Simulation summary

* AsIO5 (Cc), gap: HSE06, wavelength: 589, thickness: 500: r2SCAN with independent particles and HSE06's gap, at 589 nm refractive index n at 589 nm (below the direct band gap) 2.02, birefringence at 589 nm (if below the direct band gap) 0.172
* zincospiroffite (Zn2Te3O8), gap: HSE06, wavelength: 589, thickness: 500: r2SCAN with independent particles and HSE06's gap, at 589 nm refractive index n at 589 nm (below the direct band gap) 2.07, birefringence at 589 nm (if below the direct band gap) 0.155
* garnet-type Na3Ga3Te2O12: an independent-particle absorption spectrum (r2SCAN, shifted to HSE06's gap) refractive index n at 589 nm (below the direct band gap) 1.82, calculated absorption onset relative to the band gap 0.57 eV, optical birefringence at 589 nm 0.000, refractive index at 589 nm 1.817
* MgP2 (Pna2_1, No. 33), gap: HSE06, wavelength: 589, thickness: 500: r2SCAN with independent particles and HSE06's gap, at 589 nm refractive index n at 589 nm (below the direct band gap) 2.88, birefringence at 589 nm (if below the direct band gap) 0.297
* cubic Sc2O3 (Ia-3), gap: HSE06, wavelength: 589, thickness: 500: r2SCAN with independent particles and HSE06's gap, at 589 nm refractive index n at 589 nm (below the direct band gap) 2.011, birefringence at 589 nm (if below the direct band gap) 0.000
* RbLiBeTe2 (Cmme, No. 67), gap: HSE06, wavelength: 589, thickness: 500: r2SCAN+rVV10 with independent particles and HSE06's gap, at 589 nm refractive index n at 589 nm (below the direct band gap) 2.39, birefringence at 589 nm (if below the direct band gap) 0.082
* LiCdBO3 (P-1, No. 2), gap: HSE06, wavelength: 589, thickness: 500: r2SCAN with independent particles and HSE06's gap, at 589 nm refractive index n at 589 nm (below the direct band gap) 1.75, birefringence at 589 nm (if below the direct band gap) 0.080
* Ta2O5 (Pmmn, No. 59), gap: HSE06, wavelength: 589, thickness: 500: r2SCAN with independent particles and HSE06's gap, at 589 nm refractive index n at 589 nm (below the direct band gap) 2.13, birefringence at 589 nm (if below the direct band gap) 0.284